Calculated properties

| Formula | Symmetry | System | observed | Method | Remark | Result |
|---|---|---|---|---|---|---|
| hexagonal BeLa₂As₂Te | P6̄m2 | - | - | r²SCAN | - | formation energy -1.15 eV per atom |
| B2 titanium aluminide | Pm3̄m | - | TiAl (P4/mmm): formation enthalpy = -75 kJ/mol | SCAN | doubtful: it includes the strain energy of another functional's geometry | formation energy -0.31 eV per atom |
| Ge2OF2 | C2/m | - | - | r2SCAN+rVV10 | - | lattice constant a 8.625 Å; lattice constant c 4.755 Å; density 4.277 g/cm³; β of the conventional cell 100.5 °; shortest distance from Ge to its first shell of neighbours 1.893 Å |
| tetragonal intermetallic LaSc | P4/mmm | +2% (001) biaxial strain | - | optB88-vdW | - | lowest optical phonon at the zone centre (negative if imaginary) 150.3 cm⁻¹ |
| orthorhombic perovskite potassium niobate | - | - | - | PBEsol | - | longest distance from O to its first shell of neighbours 1.989 Å |
| Mo2ReS6 | P3m1 | - | - | PBE | - | net magnetic moment 0.05 μB per atom |
| tetragonal CoPt₂Ni₃Si₆ (cobalt platinum nickel silicide) | P4mm | - | - | optB88-vdW | - | volume 13.0 Å³ per atom |
| Ga | Cmce | -4.5% biaxial strain in the (001) plane, other dimensions held | - | PBEsol | - | mean distance to the nearest neighbour 2.407 Å; shortest distance from Ga to its first shell of neighbours 2.407 Å; longest distance from Ga to its first shell of neighbours 2.664 Å |
| monoclinic In₂GaAl₂N₅ (indium gallium aluminum nitride) | Cm | - | - | PBE | - | mean electron effective mass 0.15 electron masses |
| orthorhombic Ti₂N₂O | Cmc2₁ | - | - | r²SCAN | - | mean electron effective mass 0.91 electron masses |
| orthorhombic intermetallic Ni₅AuSn₂ | Amm2 | - | - | PBEsol+SOC | - | calculated band gap 0.00 eV |
| rhombohedral PbCdTe₂ (lead cadmium telluride) | R3m | - | - | revPBE | - | calculated band gap 0.99 eV |
| rhombohedral BiAlO3 | R3c | -3% biaxial strain in the (0001) plane | - | PBEsol | - | strain normal to the (0001) plane 1.512 % |
| monoclinic In₆PAs₂Sb₃ | Cm | - | - | r²SCAN | - | shortest distance from In to its first shell of neighbours 2.645 Å; longest distance from In to its first shell of neighbours 3.227 Å |
| alpha-quartz SiO2 | P3221 | +2% uniaxial strain along [11-20], other dimensions held | - | PBEsol | - | energy relative to the unstrained cell 0.843 meV/atom; uniaxial stress, positive in tension 1.478 GPa |
| LiNbO3-type magnesium metasilicate | - | +1.2% (0001) biaxial strain | - | rigid-ion Morse (force field) | - | energy relative to the unstrained cell 4.188 meV/atom; mean in-plane stress, positive in tension 6.176 GPa |
| cubic sodium phosphide | Fm3̄m | - | - | GW (G₀W₀@PBE) | - | calculated band gap 1.34 eV |
| cubic manganese orthosilicate | Fd3̄m | - | - | rigid-ion Morse (force field) | not the ground state; without LO-TO splitting | highest zone-center phonon frequency 858 cm⁻¹ |
| rhombohedral intermetallic Fe₃In₂ | R3̄m | +1% (0001) biaxial strain | - | vdW-DF-C09 | - | density of states within about 0.2 eV of the Fermi level 0.859 states/eV per atom; spin polarisation near the Fermi level -49.07 %; largest spin moment on one atom 2.029 μB |
| monoclinic SnWS₄ (tin tungsten sulfide) | Cm | - | - | r2SCAN+rVV10 | - | density of states within about 0.2 eV of the Fermi level 0.285 states/eV per atom |
| NbTi3Si4 | Pmmm | +1.5% biaxial strain in the (100) plane | - | r²SCAN | - | density of states within about 0.2 eV of the Fermi level 0.565 states/eV per atom |
| BaSr2MgGe2O8 | P-3m1 | -4.5% biaxial strain in the (0001) plane, other dimensions held | - | rigid-ion Morse (force field) | - | energy relative to the unstrained cell 41.28 meV/atom; mean in-plane stress, positive in tension -11.46 GPa |
| hexagonal TaWMo₂P₄ (tantalum tungsten molybdenum phosphide) | P6̄m2 | - | - | WC | - | volume 17.9 Å³ per atom |
| orthorhombic Pb₂SnTiO₆ (lead tin titanium oxide) | Amm2 | - | - | RPBE | doubtful | hole mass (harmonic mean over directions) 0.716 m_e |
| orthorhombic Si₂P₂O | Cmc2₁ | +1% (001) biaxial strain | - | PBE+D4 | doubtful: the k-points may have missed a band edge, or a crossing of bands | calculated band gap 1.33 eV |
| GeSiC2 | P-6m2 | +1% uniaxial strain along [0001], other dimensions held | - | PBE+D3(BJ) | - | static dielectric constant 15.0 |
| orthorhombic copper chromite | Imma | - | CuCr2O4 (phase not stated): density = 5.4 g/cm³ (tetragonal crystals) | PBE | - | density 5.315 g/cm³; mean distance to the nearest neighbour 1.984 Å; lattice constant a 5.977 Å; lattice constant b 5.977 Å; lattice constant c 8.100 Å; mean distance from the Cu site to its 4 nearest neighbours 1.995 Å |
| trigonal GeSi₄C₄Sn | P3m1 | +1.6% (112̄0) biaxial strain | - | SevenNet-0 (machine-learned potential) | - | energy relative to the unstrained cell 5.576 meV/atom; mean in-plane stress, positive in tension 4.104 GPa |
| cubic CdZnAl₄O₈ (cadmium zinc aluminum oxide) | F4̄3m | - | - | LDA | - | mean electron effective mass 0.31 electron masses |
| monoclinic Sn₂SiGe₃ | Cm | - | - | PET-OMAD-S (machine-learned potential) | - | volume 25.8 Å³ per atom |
| cubic tetrairon nitride | Pm3̄m | [001] axis strained uniaxially by +1% | unstrained Fe4N (Pm-3m): ordered moment = 3 μB (for Fe, corner site, approximate) | rSCAN | - | density of states within about 0.2 eV of the Fermi level 0.594 states/eV per atom; spin polarisation near the Fermi level -69.79 %; largest spin moment on one atom 3.045 μB |
| tetragonal indium bismuthide | P4/nmm | - | - | r²SCAN | - | density of states within about 0.2 eV of the Fermi level 0.222 states/eV per atom; mean Fermi velocity 6.183 10⁵ m/s |